A C atom (in C3H8N; bonded to 2 H, N and C) of reacted Zr(NEtMe)4 (split into C9H24N3Zr (on Mo and O) and C3H8N (on Mo)) on Mo(110) with one threefold-site O atom per two top-layer Mo atoms (2×1 periodicity) (coverage = 0.55/nm2) was studied in r2SCAN ΔSCF on r2SCAN+rVV10 geometries (remark: its lab check passed, but had no case like this; other products may be lower), where its C 1s binding energy (referenced to the Fermi level, calibrated to one measured line) equals 285.18 eV.